At the HSE06-D3(BJ)//r2SCAN+rVV10 level, an inhibitor layer of benzoic acid (bound by PhCOOH + OH* → C7H5O2* + H2O) on amorphous SiO2 with 4.1 OH per nm² (1.45 nm² cell) (remark: r2SCAN+rVV10 missed its lab check on layers' densities and losses; one patch of a glass that a learned potential made; the slab has a lower form) shows a ΔE per molecule added, θ = 0 → 0.7 nm⁻² of -0.49 eV, a ΔE per molecule added, θ = 0.7 → 1.4 nm⁻² of -0.16 eV, a ΔE per molecule added, θ = 1.4 → 2.1 nm⁻² of 0.06 eV, a ΔE per molecule added, θ = 2.1 → 2.8 nm⁻² of -0.01 eV, a ΔE per molecule added, θ = 2.8 → 3.4 nm⁻² of 0.04 eV and a ΔE per molecule added, θ = 3.4 → 4.1 nm⁻² of 0.58 eV.
At the rev-vdW-DF2 level, an ordered monolayer of the thiol C2H6S (R-SH → RS* + H*, R = ethyl, H* on a surface anion) on Al₂O₃(0001) (α phase, clean surface) (remark: not checked against measurements; a small difference, which magnifies errors) shows a differential reaction energy per molecule from 2.56 to 3.41 molecules/nm² (negative = favorable) of -1.5 eV and a differential reaction energy per molecule from 3.41 to 5.11 molecules/nm² (negative = favorable) of -1.5 eV.
According to optB88-vdW on rev-vdW-DF2 geometries, an ordered monolayer of the phosphonic acid C12H27O3P (R-PO(OH)2 → RPO3* + H2, R = dodecyl) on bare Cu(111) substrate (remark: not checked against measurements; a small difference, which magnifies errors; at one density or more, includes a rearrangement of the surface; at one density or more, without spin, though the layer may be magnetic) has a differential reaction energy per molecule from 4.55 to 5.21 molecules/nm² (negative = favorable) of 0.8 eV.
According to rev-vdW-DF2//r2SCAN+rVV10, an inhibitor layer of 3-hexyne (bound by hexyne + H* → C6H11*) on non-crystalline HfO₂ with 6.7 surface OH groups per square nanometer (1.19 nm² cell) (remark: r2SCAN+rVV10 missed its lab check on layers' densities and losses; one patch of a glass that a learned potential made; this layer may not form) has a ΔE per molecule added, θ = 0 → 0.8 nm⁻² of -1.77 eV, a ΔE per molecule added, θ = 0.8 → 1.7 nm⁻² of -1.68 eV, a ΔE per molecule added, θ = 1.7 → 2.5 nm⁻² of -1.56 eV and a ΔE per molecule added, θ = 2.5 → 3.3 nm⁻² of -1.08 eV.
At the optB88-vdW on rev-vdW-DF2 geometries level, an ordered monolayer of the thiol C7H8S (R-SH → RS* + ½ H2, R = benzyl) on bare Ru(0001) (remark: not checked against measurements; a small difference, which magnifies errors) shows a differential reaction energy per molecule from 3.17 to 3.97 molecules/nm² (negative = favorable) of -2.4 eV and a differential reaction energy per molecule from 3.97 to 4.54 molecules/nm² (negative = favorable) of -1.9 eV.
At the RPBE//r2SCAN+rVV10 level, an inhibitor layer of trimethoxy(phenyl)silane (bound by SiPh(OMe)3 → SiC9H13O3* + ½ H2) on bare W(110) (1.48 nm² cell) (remark: r2SCAN+rVV10 missed its lab check on layers' densities and losses) shows a ΔE per molecule added, θ = 0 → 0.7 nm⁻² of -0.63 eV.
At the r2SCAN+rVV10 on rev-vdW-DF2 geometries level, an ordered monolayer of the phosphonic acid C4H11O3P (R-PO(OH)2 → RPO3H* + ½ H2, R = butyl) on bare Mo(110) substrate (remark: not checked against measurements; a small difference, which magnifies errors) shows a differential reaction energy per molecule from 3.58 to 4.09 molecules/nm² (negative = favorable) of -3.6 eV and a differential reaction energy per molecule from 4.09 to 4.77 molecules/nm² (negative = favorable) of -4.2 eV.
At the optB88-vdW on rev-vdW-DF2 geometries level, an ordered monolayer of the thiol C10H5F17S (R-SH → RS* + ½ H2, R = 1H,1H,2H,2H-perfluorodecyl) on bare TiN(100) (remark: not checked against measurements; a small difference, which magnifies errors) shows a differential reaction energy per molecule from 2.80 to 3.20 molecules/nm² (negative = favorable) of -2.8 eV and a differential reaction energy per molecule from 3.20 to 3.74 molecules/nm² (negative = favorable) of -1.5 eV.